First-principles data

Q: What does rSCAN give for Ti₂MoCu₃ intermetallic (space group No. 156) (under an applied pressure of 15 GPa)?
A: The mean density of states in a window of roughly ±0.2 eV centred on EF is 0.850 states/eV per atom.

Task: estimate the HSE06@PBE result for a sheet of MoSe2 (on the lattice of MoS2).
Answer: calculated direct band gap 2.602 eV

Q: What does HSE06 give for LaPrCl6 (space group P-6)?
A: The calculated band-gap energy is 4.54 eV.

Task: estimate the PBE result for Zr₂Tl₃Al₃ intermetallic (space group No. 115).
Answer: D_calc 8.657 g/cm³, mean nearest-neighbour distance 3.043 Å, lattice parameter along the a axis 4.315 Å, unit cell dimension c 9.028 Å and mean Tl-site bond distance (CN = 12) 3.115 Å